Calculated properties

compound, space group, system, measured, functional, remark, result
delta-AuSn (11-20) surface, -, 8.6 Å thick layer, -, LDA, -, density of states within about 0.2 eV of the Fermi level 0.423 states/eV per atom
FeNi2, I4/mmm, "Mn substituting for Fe, 1 in 9", -, MACE-MPA-0 (machine-learned potential), -, substitution energy -0.03 eV
Sn5Ge2Si3, R3m, -, -, PBEsol, -, lattice constant a 4.243 Å; lattice constant c 52.84 Å
Se1 Te1 W1, -, "tungsten-site niobium (NbW) in a sheet, 14.3% Nb doping", -, PBEsol, doubtful, work function 4.76 eV
Pt2Mo-type VNi2, Immm, -, -, PBE, doubtful: it includes the strain energy of another functional's geometry, formation energy -0.23 eV per atom
orthorhombic Ge1 Sc2 Se2 Te2, Imm2, -, -, HSE03, -, calculated band gap 0.89 eV
trigonal Cd1 Mg1 O3 Zn1, P3m1, -, -, SevenNet-0 (machine-learned potential), -, lowest optical phonon at the zone centre (negative if imaginary) 96.24 cm⁻¹
corundum-type Ti2O3, R-3c, -, "a = 5.14, c = 13.58 Å (D5_1 type (corundum)), density = 4.486 g/cm³ (298 K)", PBE, -, lattice constant a 5.104 Å; lattice constant c 14.02 Å; density 4.525 g/cm³; mean distance to the nearest neighbour 2.022 Å; shortest distance between two atoms 2.022 Å